compound  symmetry  system  functional  remark  result
thermal ALD of CuAl2 on Al-terminated θ-CuAl2(001) from Cu(hfac)(vtms), then AlI3, then H2  -  doses: 10 Pa for 2 s then 100 Pa for 10 s then 100 Pa for 10 s, with 5 s purges, hfac: hexafluoroacetylacetonate, vtms: vinyltrimethylsilane, SiC5H12  a mean-field microkinetic model on r2SCAN+rVV10//rev-vdW-DF2 (worse than guessing on published processes)  this model missed its lab check; the model has no sink for the precursor's carbon, so any that stays limits growth; saturation is unsure, as dense layers rebuild the surface; no growth of CuAl2, with solid C favoured; that may be false, as this functional puts deposition too far uphill  net Al atom uptake per ALD cycle at 200 °C 0.00 atoms/nm²; net Cu atom uptake per ALD cycle at 200 °C 0.00 atoms/nm²
gas-phase DEA reaction ZnHF + e⁻ → ZnF⁻ + H  -  -  B2GP-PLYP-D3(BJ)//ωB97X-D3(BJ)  not checked against measurements  0 K thermochemical threshold energy 1.45 eV
gas-phase dissociative electron attachment e⁻ + AlMe2(SiCl3) → AlMe2 + SiCl3⁻  -  -  ωB97M-V//ωB97X-D3(BJ)  not checked against measurements  0 K thermochemical threshold energy 0.25 eV
pristine C54 TiSi2(001)  -  surface Si atom (bonded to 3 Si and 4 Ti, and to Si of the adsorbate; level with the adsorbate-free surface's top heavy atom) beside reacted SiCl4 (split into Cl3Si (on Si and Ti) and Cl (on Ti)), coverage 0.64 per nm²  r2SCAN+rVV10  the thin slab distorts; the surface is metastable, as it has a lower form; other products may be lower  lower end of the Si–Si bond-length range 2.53 Å; maximum bond distance r_max(Si–Si) 2.58 Å; minimum Si–Ti bond length 2.59 Å; longest Si–Ti bond length 3.01 Å; d(Si_surf–Si_ads) 2.29 Å
TiFe  Pm-3m  r2SCAN structure  LAK  -  vF (Fermi-surface average) 6.00 ×10⁵ m/s
interstitial O2 in amorphous In-Ga-O (In:Ga = 1:2)  -  at a site beside a void where it rests at charge 0 as a triplet O2 molecule, with O bonded to In at 2.61 Å, and O bonded to no metal  DFT-HSE06  a learned potential made the glass; not checked against measurements, and a related check on crystals missed; one site in one model  effective electron correlation energy (U) 0.19 eV
transition state of the gas-phase reaction NH3 + Si(OH)3(Si(OH)3) → SiH(OH)3 + Si(OH)3(NH2)  -  singlet path, step 1 of 2; second reactant: a molecular model of an oxygen vacancy, which is an Si-Si bond; surface modeled: silica  ωB97X-D3(BJ)  another of the model's groups binds in the highest saddle, which may lie too low  separation of the silicon and nitrogen atoms between which the reaction forms a bond 1.87 Å; Mayer bond index of the Si-N bond that the reaction creates 0.77
P7Ru12Sc2  P-6, hexagonal  r2SCAN structure  r2SCAN with spin–orbit coupling  -  ρ₀λ product along a (constant mean free path approximation) 53.8 ×10⁻¹⁶ Ω m²; (ρ₀λ)_c, constant mean free path 14.0 ×10⁻¹⁶ Ω m²; constant-mean-free-path ρλ (harmonic mean over the three principal axes) 27.7 ×10⁻¹⁶ Ω m²